Computed values

Q: What does Boltzmann equation in r2SCAN give for alpha-Al2O3 (R-3c)?
A: The fraction of the phonon thermal conductivity carried by interband tunneling at 300 K (r2SCAN BTE) is 1.71 %, the max-to-min anisotropy ratio of the phonon thermal conductivity at 300 K from r²SCAN BTE calculations is 1.10, the κ_lat along the lowest-conductivity axis (T = 300 K, BTE, r²SCAN) is 34.67 W m⁻¹ K⁻¹, the r2SCAN BTE mode-averaged phonon linewidth normalized by frequency at 300 K is 0.73 % and the Tr(κL)/3 at 300 K from DFT (r2SCAN) and the Boltzmann transport equation is 35.85 W m⁻¹ K⁻¹.
Experiment gives it a thermal conductivity of 30 W/(m K) (sapphire (α), 300 K).

Task: estimate the Boltzmann equation in r2SCAN result for Y3ONS2 (C2/m).
Answer: fraction of the phonon thermal conductivity carried by interband tunneling at 300 K (r2SCAN BTE) 2.50 %, max-to-min anisotropy ratio of the phonon thermal conductivity at 300 K from r²SCAN BTE calculations 2.12, κ_lat along the lowest-conductivity axis (T = 300 K, BTE, r²SCAN) 5.22 W m⁻¹ K⁻¹, r2SCAN BTE mode-averaged phonon linewidth normalized by frequency at 300 K 1.08 %, Tr(κL)/3 at 300 K from DFT (r2SCAN) and the Boltzmann transport equation 7.63 W m⁻¹ K⁻¹ and isotropically averaged lattice contribution to the thermal conductivity for a crystallite size of 20 nm at 300 K (DFT, r2SCAN) 2.8 W m⁻¹ K⁻¹